DFT results

At the r2SCAN+rVV10 level, Rb2HCl (R-3m) shows an electron effective mass of 0.51 m_0. At the DFT (r2SCAN) level, Sc2PtSi2 (Immm) shows a R(450 nm) of 42 %, a R(550 nm) of 45 %, a R(633 nm) of 48 % and a R(650 nm) of 49 %. At the DFT (r2SCAN) level, Zr2BaAs2O (P4/mmm) shows an ε2 at 0.5 eV excluding the intraband (Drude) term of 6.9, an ε2 at 0.75 eV excluding the intraband (Drude) term of 6.4, an ε2 at 1 eV excluding the intraband (Drude) term of 5.9, an ε2 at 1.25 eV excluding the intraband (Drude) term of 5.7, an ε2 at 1.5 eV excluding the intraband (Drude) term of 6.9 and an ε2 at 2 eV excluding the intraband (Drude) term of 6.1. According to DFT (r2SCAN), β-Ti2Se has an elastic stiffness constant C11 of 222 GPa, an elastic stiffness constant C12 of 95.6 GPa, an elastic stiffness constant C13 of 89.7 GPa, an elastic stiffness constant C22 of 208 GPa, an elastic stiffness constant C23 of 99.1 GPa and an elastic stiffness constant C33 of 229 GPa.